Computed values

[HSE06] SrGeO3 [P-1], holes (remark: The holes are so heavy that they may hop rather than move in bands, which the calculation assumes): thermopower at 600 K for a doping level of 1e+18 cm⁻³ = 766 μV/K, thermopower at 600 K for a doping level of 1e+19 cm⁻³ = 567 μV/K, thermopower at 600 K for a doping level of 1e+20 cm⁻³ = 368 μV/K, thermopower at 600 K for a doping level of 1e+21 cm⁻³ = 166 μV/K
[r²SCAN with spin–orbit coupling] praseodymium aluminate [Pm-3m], electron transport: thermopower at 600 K for a doping level of 1e+18 cm⁻³ = -530 μV/K, thermopower at 600 K for a doping level of 1e+19 cm⁻³ = -334 μV/K, thermopower at 600 K for a doping level of 1e+20 cm⁻³ = -152 μV/K, thermopower at 600 K for a doping level of 1e+21 cm⁻³ = -43 μV/K
[r²SCAN with spin–orbit coupling] ordered Ba0.5Sr0.5HfO3 [I-42m], p-type conduction: thermopower at 600 K for a doping level of 1e+18 cm⁻³ = 826 μV/K, thermopower at 600 K for a doping level of 1e+19 cm⁻³ = 627 μV/K, thermopower at 600 K for a doping level of 1e+20 cm⁻³ = 429 μV/K, thermopower at 600 K for a doping level of 1e+21 cm⁻³ = 233 μV/K
[r²SCAN with spin–orbit coupling] Ba2PdH4 [Pnma], p-type conduction: thermopower at 600 K for a doping level of 1e+18 cm⁻³ = 738 μV/K, thermopower at 600 K for a doping level of 1e+19 cm⁻³ = 540 μV/K, thermopower at 600 K for a doping level of 1e+20 cm⁻³ = 343 μV/K, thermopower at 600 K for a doping level of 1e+21 cm⁻³ = 156 μV/K
[r²SCAN with spin–orbit coupling] Au3SbS3 [R3c], p-type conduction: thermopower at 600 K for a doping level of 1e+18 cm⁻³ = 603 μV/K, thermopower at 600 K for a doping level of 1e+19 cm⁻³ = 407 μV/K, thermopower at 600 K for a doping level of 1e+20 cm⁻³ = 228 μV/K, thermopower at 600 K for a doping level of 1e+21 cm⁻³ = 112 μV/K
[HSE06 with spin–orbit coupling] Ba8SrB6N12 [Pm-3m], electron transport: thermopower at 600 K for a doping level of 1e+18 cm⁻³ = -503 μV/K, thermopower at 600 K for a doping level of 1e+19 cm⁻³ = -311 μV/K, thermopower at 600 K for a doping level of 1e+20 cm⁻³ = -166 μV/K, thermopower at 600 K for a doping level of 1e+21 cm⁻³ = -90 μV/K
[HSE06 with spin–orbit coupling] AgCu2PS4 [I-42m], electron transport: thermopower at 600 K for a doping level of 1e+18 cm⁻³ = -509 μV/K, thermopower at 600 K for a doping level of 1e+19 cm⁻³ = -324 μV/K, thermopower at 600 K for a doping level of 1e+20 cm⁻³ = -197 μV/K, thermopower at 600 K for a doping level of 1e+21 cm⁻³ = -106 μV/K
[r²SCAN with spin–orbit coupling] tetragonal YNbO4 [I41/a], holes: thermopower at 600 K for a doping level of 1e+18 cm⁻³ = 812 μV/K, thermopower at 600 K for a doping level of 1e+19 cm⁻³ = 613 μV/K, thermopower at 600 K for a doping level of 1e+20 cm⁻³ = 415 μV/K, thermopower at 600 K for a doping level of 1e+21 cm⁻³ = 219 μV/K